Q: What does r2SCAN+rVV10 give for Y2Si3O3N4 melilite?
A: The bulk modulus B is 174 GPa.

Q: What does r2SCAN+rVV10 give for Pd2AuBi (#225)?
A: The volume per atom is 17.9 Å^3/atom.

Q: What does r²SCAN give for ordered Sc3In0.875Al0.125S6 (#146)?
A: The shear modulus is 35 GPa and the modulus of elasticity is 93 GPa.

Q: What does r²SCAN give for the sodium hexatitanate (100) surface (#12)?
A: The IP is 6.78 eV.